Task: estimate the optB88-vdW//r²SCAN+rVV10 result for the reaction C2H3O2* + H* → CH4 + CO2* at a full inhibitor layer of acetic acid (bound by AcOH + NH2* → C2H3O2* + NH3; 4.3 per nm²) on amorphous Si3N4 with 4.3×10¹⁴ cm⁻² NH2 and 4.3×10¹⁴ cm⁻² NH (in-plane cell area 1.16 nm²) (remark: r2SCAN+rVV10 missed its lab check on layers' densities and losses; its edge-sharing tetrahedra may be unusually reactive; one patch of a glass that a learned potential made; the slab has a lower form).
Answer: activation barrier 3.64 eV, reaction energy (to the adsorbed products) 0.25 eV, reaction energy (to the separated products) 0.41 eV and desorption energy of the gaseous product 0.16 eV

Q: What does DD-PBE0 on r²SCAN+rVV10 geometries give for perovskite BaTiO3 with 2 Hf for Ti in 8 formula units (one quasi-random cell, stress-free, space group Cm) (remark: not checked against measurements)?
A: The computed band gap is 4.1 eV.

Q: What does RPBE//rev-vdW-DF2 give for the elementary step Al(C2H5)2F* + * → Al(C2H5)F* + C2H5* on Al-terminated RuAl(100) (remark: this method puts whole depositions too far uphill)?
A: The reaction energy (each species adsorbed separately) is 0.24 eV.

Q: What does LAK on r²SCAN geometries give for a Zn atom (bonded to 4 O; 3.77 Å from the defect) at an O vacancy holding one H (charge +1; as H on metal; the missing O was bonded to 4 Zn; nearest metals Zn at 1.9 Å, Zn at 2.1 Å, Zn at 2.4 Å, Zn at 2.8 Å and Zn at 2.9 Å) in amorphous In-Ga-Zn oxide (In:Ga:Zn = 1:1:4) (remark: such values missed their lab check; a learned potential made the glass)?
A: The quadrupole coupling C_Q of ⁶⁷Zn is 21.7 MHz.

Q: What does scalar-relativistic r²SCAN give for an isolated pair of neutral Sc and In atoms (lowest electronic state found, classical scattering by the repulsive part of the potential, In striking Sc at rest, by laboratory energy) (remark: not checked against measurements)?
A: The nuclear stopping cross section (at 355 eV) is 647 eV Å², the nuclear stopping cross section (at 1066 eV) is 1150 eV Å², the nuclear stopping cross section (at 3554 eV) is 2020 eV Å² and the nuclear stopping cross section (at 10662 eV) is 3080 eV Å².

Task: estimate the rev-vdW-DF2 result for Ru(10-10) with one Ru atom 0.7 Å below the surface replaced by O (off-site relaxation of O) (remark: metastable, as the impurity lies lower away from the site).
Answer: height of O above the clean surface's top atoms 0.68 Å, displacement of O from the lattice site 1.96 Å, distance from O to the nearest Ru 1.97 Å, Bader charge of O -0.87 e and largest displacement of a host atom 0.20 Å

Q: What does LDA on r²SCAN+rVV10 geometries give for a slab model of the orthorhombic Pca21 Hf0.5Zr0.5O2 (001) surface (free-standing, 8 cation layers) (each surface takes up 2 H2O per 26 Å² cell, polar direction c, Hf and Zr ordered in alternate layers, face polarities refer to the film as cut) (remark: not checked against measurements; the film left that phase as it relaxed, and what it became depends on the search; sensitive to the arrangement of H)?
A: The vacuum level at the polarization's positive face minus that at its negative face is 0.00 eV.

Q: What does RPBE + defect scattering theory give for a W substitutional on Rh (WRh) in cubic RhAl (Pm-3m) (remark: not checked against measurements)?
A: The residual resistivity in the dilute limit is 15.5 μΩ cm per at.%.